Computed values

cubic Fe3Pd [Fm-3m]; r2SCAN; magnetisation 2.08 T; spin polarisation at Fermi level -57 %
Na2LiRuF6 [P21/c]; r2SCAN; magnetisation 0.10 T
trigonal AgMgPuCl6 [P-31c]; r2SCAN+U; magnetisation 0.25 T
orthorhombic SrYRh6B4 [Pmmm]; r2SCAN; magnetisation 0.015 T; spin polarisation at Fermi level 8 %
tetragonal Ba5Ga3 [I4/mcm]; r2SCAN; magnetisation 0.028 T; spin polarisation at Fermi level 73 %
Sr12As5N2 [C2/m]; r2SCAN+rVV10; magnetisation 0.052 T; spin polarisation at Fermi level 79 %
monoclinic TlPu(AsO4)2 [C2/m]; r2SCAN+U; magnetisation 0.17 T
monoclinic NiCl6F2 [C2/m]; r2SCAN+U+rVV10; magnetisation 0.12 T; spin polarisation at Fermi level 31 %